DFT results

Within HSE06, Li2Sn5 (P4/mbm, tetragonal) (relaxed using the r2SCAN functional) is found to have an average Fermi velocity of 13.4 ×10⁵ m/s.